Calculated properties

Al4BP5 (I-4m2) by GFN1-xTB (tight binding) → volume per atom 20 A^3/atom
Ir2HfSc2 (P-3m1) by LDA → wavenumber of the lowest-lying optical phonon at the Brillouin zone centre (negative if imaginary) 126.7 cm^-1